- CaAl2O4 (P21/m), Mn substituting for Ca, 1 in 4: HSE06 hybrid DFT a-axis length 5.534 angstrom, lattice constant b 3.749 angstrom, unit-cell edge length c 6.987 angstrom, mean distance between the dopant and its 7 nearest neighbours 2.382 angstrom, relative change in volume per atom -1.542 %
- HfNiAs₂, (001) surface slab, around 13 Å in thickness, indices relative to the ordered structure's axes, outermost As exchanged for P: DFT-LDA density of states within about 0.2 eV of the Fermi energy 0.526 states/eV per atom
- PbB2Se4 (I422), (100) surface, 11.1 Å film: HISS+SOC EA 4.58 eV
- ordered CoGe₀.₅Si₀.₅ (R3, #146), Cu_{Ge} (site 2 of 2), 1 of 8 replaced: MACE-MPA-0 (machine-learned potential) ΔE_sub 0.46 eV
- TeSe₂ (R3̄m, #166), two-dimensional crystal, thickness 1 layer: HSE06+D3 energy of cleavage 0.23 J m⁻²
- Sn₂VTiS₈ (C2/m, #12), neutral Snᵢ, 24-atom simulation cell, with respect to the elemental phases: SevenNet-0 (machine-learned potential) defect formation energy -0.21 eV
- monoclinic Cu₂SiS₃ (Cc, #9), (010) slab, 5.5 Å thick: DFT (PBEsol) average nearest-neighbor distance 2.164 angstrom, film thickness (nucleus to nucleus) 4.183 angstrom, smallest interatomic separation 2.099 angstrom
- Ga₂InSb₃ (Cmc2₁, #36), (110) slab, 13.0 Å thick: HISS+SOC EA 3.68 eV
- cubic In₂Ge₂O₇, Li_{Ge}, 1 of 8 replaced: DFT (PBEsol) ΔE_sub 6.14 eV
- Y₂SbTe (P4/mmm, #123), (110) slab, 15.3 Å thick: HSE06 hybrid DFT work function φ 3.12 eV
- La2AuCu, (110) film, about 8 Å thick (on the ordered crystal's own axes): HSE06 hybrid DFT calculated energy gap 0.00 eV
- WNbGe₄ (C2/m, #12), (110) slab, 12.4 Å thick: optB86b-vdW density of states within about 0.2 eV of the Fermi energy 0.492 states/eV per atom
- Mg₂SiO₄ (P3̄m1, #164), Sc_{Mg} (site 1 of 2), 1 of 8 replaced: r2SCAN meta-GGA net μ_spin per cell 0.936 μ_B, largest local magnetic moment (spin contribution) 0.657 μ_B
- Ba2SnBi2 (Immm), (001) surface, 5.1 Å film: HISS work function φ 1.89 eV
- CuAu₁₁Sr (P1̄, #2), neutral V_{Au} (next to 9 Au and 1 Cu), calculated in a cell of 26 atoms: HSE06 hybrid DFT (remark: doubtful) density of states within about 0.4 eV of the Fermi energy 0.217 states/eV per atom
- ordered Hg₀.₅Zn₀.₅Se (P4̄m2, #115): EV93 calculated largest energy gap near the Fermi level 0.518 eV, calculated HOMO-LUMO energy gap ΔE_HL 0.518 eV
- Hf5Sn4 (P63/mcm), neutral Sn vacancy (8-fold site), 36-atom cell: r2SCAN meta-GGA density of states within about 0.4 eV of the Fermi energy 0.508 states/eV per atom
- TaLaN₂O (Pbcm, #57), (010) slab, 8.4 Å thick: DFT (PBEsol) surface energy σ 1.44 J m⁻²
- ordered In₀.₅Ga₀.₅N, (100) surface slab, film thickness ca. 8 Å, Miller–Bravais indices {11-20} in the hexagonal parent, Al substitution at the outermost In positions: HSE06 hybrid DFT EA 4.05 eV
- InTi₄GeN₂ (P6̄m2, #187), S_{N}, 1 of 8 replaced: optB88-vdW (remark: doubtful: it includes the strain energy of another functional's geometry) ΔE_sub 2.17 eV
- GeSb₄STe₆ (P3̄m1, #164), Pb_{Sb} (next to 6 Te), 1 of 12 replaced: r2SCAN+rVV10 a-axis length 4.214 angstrom, unit-cell edge length c 23.56 angstrom, mean distance between the dopant and its 6 nearest neighbours 3.183 angstrom, relative change in volume per atom -0.094 %
- Co2Ni3Ru3Ge2Si6 (P1): DFT (PBEsol) calculated energy gap 0.00 eV
- GaIn₃Sc₂N₆ (C2/m, #12): HISS+SOC calculated energy gap 2.10 eV
- TiZrHfTe₆ (P3m1, #156), Y_{Hf}, 1 of 4 replaced: rev-vdW-DF2 (remark: doubtful: it includes the strain energy of another functional's geometry) ΔE_sub -0.76 eV